Within r²SCAN+rVV10, ferroelectric orthorhombic (Pca2_1) Hf0.5Zr0.5O2(001) sandwiched between RuAl(110) electrodes under short-circuit conditions (8 cation planes thick, ordered alloy, CsCl-type RuAl strained to fit the film, abrupt single-domain model, polarization counted from cubic fluorite, polarized from bottom to top, with one O moved from the film's outermost layer into the electrode at the bottom interface, one per 79 Å², neutral cell, planes counted from the interface that the polarization points away from) (remark: not checked against measurements) is found to have a defect-induced band shift in cation layer 1 with respect to the Fermi level of -0.03 eV, a defect-induced band shift in cation layer 2 with respect to the Fermi level of -0.10 eV, a defect-induced band shift in cation layer 3 with respect to the Fermi level of -0.09 eV, a defect-induced band shift in cation layer 4 with respect to the Fermi level of -0.07 eV, a defect-induced band shift in cation layer 5 with respect to the Fermi level of -0.06 eV and a defect-induced band shift in cation layer 6 with respect to the Fermi level of -0.04 eV.
Within r²SCAN+rVV10, an orthorhombic (Pca2_1) Hf0.5Zr0.5O2(001) ferroelectric capacitor with Mo(110) electrodes at zero bias (8 cation planes thick, ordered alloy, bcc Mo strained to fit the film, abrupt single-domain model, polarization counted from cubic fluorite, polarized from bottom to top, with one O vacancy between cation planes 4 and 5 from the bottom, on a site that is fourfold in the bulk, one per 79 Å², neutral cell, planes counted from the interface that the polarization points away from) (remark: not checked against measurements) is found to have a defect-induced band shift in cation layer 1 with respect to the Fermi level of 0.00 eV, a defect-induced band shift in cation layer 2 with respect to the Fermi level of 0.01 eV, a defect-induced band shift in cation layer 3 with respect to the Fermi level of 0.01 eV, a defect-induced band shift in cation layer 4 with respect to the Fermi level of 0.10 eV, a defect-induced band shift in cation layer 5 with respect to the Fermi level of 0.11 eV and a defect-induced band shift in cation layer 6 with respect to the Fermi level of 0.01 eV.
the short-circuited CoSi2/o-Hf0.5Zr0.5O2/CoSi2 heterostructure (polar Pca2_1 phase, Co-terminated electrodes, all layers (001)-oriented) (8 cation planes thick, ordered alloy, fluorite-type CoSi2 strained to fit the film, abrupt single-domain model, polarization counted from cubic fluorite, polarized from bottom to top, with one O moved from the film's outermost layer into the electrode at the bottom interface, one per 53 Å², neutral cell, planes counted from the interface that the polarization points away from) was studied in r²SCAN+rVV10 (remark: not checked against measurements; the electrode is strained by up to 5.1%), where its defect-induced band shift in cation layer 1 with respect to the Fermi level equals -0.13 eV, its defect-induced band shift in cation layer 2 with respect to the Fermi level equals -0.27 eV, its defect-induced band shift in cation layer 3 with respect to the Fermi level equals -0.28 eV, its defect-induced band shift in cation layer 4 with respect to the Fermi level equals -0.20 eV, its defect-induced band shift in cation layer 5 with respect to the Fermi level equals -0.15 eV and its defect-induced band shift in cation layer 6 with respect to the Fermi level equals -0.09 eV.
an orthorhombic (Pca2_1) HfO2(111) ferroelectric capacitor with Ru(0001) electrodes at zero bias (6 cation planes thick, hcp Ru strained to fit the film, abrupt single-domain model, polarization counted from cubic fluorite, polarized from bottom to top, with one O vacancy in the outermost layer at the top interface, one per 45 Å², neutral cell, planes counted from the interface that the polarization points away from) was studied in r²SCAN+rVV10 (remark: not checked against measurements), where its defect-induced band shift in cation layer 1 with respect to the Fermi level equals 0.00 eV, its defect-induced band shift in cation layer 2 with respect to the Fermi level equals 0.02 eV, its defect-induced band shift in cation layer 3 with respect to the Fermi level equals 0.05 eV, its defect-induced band shift in cation layer 4 with respect to the Fermi level equals 0.07 eV, its defect-induced band shift in cation layer 5 with respect to the Fermi level equals 0.03 eV and its defect-induced band shift in cation layer 6 with respect to the Fermi level equals 0.12 eV.
an orthorhombic (Pca2_1) Hf0.5Zr0.5O2(001) ferroelectric capacitor with O-terminated RuO2(100) electrodes at zero bias (8 cation planes thick, ordered alloy, rutile RuO2 strained to fit the film, abrupt single-domain model, polarization counted from cubic fluorite, polarized from bottom to top, with one O vacancy in the outermost layer at the bottom interface, one per 79 Å², neutral cell, planes counted from the interface that the polarization points away from) was studied in r²SCAN+rVV10 (remark: not checked against measurements; the film became distorted at an interface), where its defect-induced band shift in cation layer 1 with respect to the Fermi level equals -0.24 eV, its defect-induced band shift in cation layer 2 with respect to the Fermi level equals -0.23 eV, its defect-induced band shift in cation layer 3 with respect to the Fermi level equals -0.21 eV, its defect-induced band shift in cation layer 4 with respect to the Fermi level equals -0.18 eV, its defect-induced band shift in cation layer 5 with respect to the Fermi level equals -0.15 eV and its defect-induced band shift in cation layer 6 with respect to the Fermi level equals -0.11 eV.
Within r²SCAN+rVV10, an orthorhombic (Pca2_1) Hf0.5Zr0.5O2(111) ferroelectric capacitor with Ru(0001) electrodes at zero bias (6 cation planes thick, ordered alloy, hcp Ru strained to fit the film, abrupt single-domain model, polarization counted from cubic fluorite, polarized from bottom to top, with one added O atom just above cation plane 1 from the bottom (by its place in the cubic fluorite), one per 45 Å², neutral cell, planes counted from the interface that the polarization points away from) (remark: not checked against measurements; the defect is spread over several sites) is found to have a defect-induced band shift in cation layer 1 with respect to the Fermi level of 0.30 eV, a defect-induced band shift in cation layer 2 with respect to the Fermi level of 0.38 eV, a defect-induced band shift in cation layer 3 with respect to the Fermi level of 0.43 eV, a defect-induced band shift in cation layer 4 with respect to the Fermi level of 0.29 eV, a defect-induced band shift in cation layer 5 with respect to the Fermi level of 0.16 eV and a defect-induced band shift in cation layer 6 with respect to the Fermi level of 0.04 eV.